Q: What does ωB97M-V/SMD//B3LYP-D4 with no outer waters give for the aqueous species Ga(C$_{6}$H$_{6}$O$_{7}$)(H$_{2}$O)$_{4}$⁺ (octahedral, singlet, ligand bound by 1 alcohol O and 1 carboxyl O, protonated at carboxyl O ×2; ligand, in any protonation state: citrate)?
A: The Wiberg bond order from Ga to the ligand's alcohol O is 0.53, the Ga-O(carboxyl) bond order (Wiberg) is 0.47, the lowest Ga–O(H2O) WBI is 0.36 and the WBI_max(Ga–OH₂) is 0.38.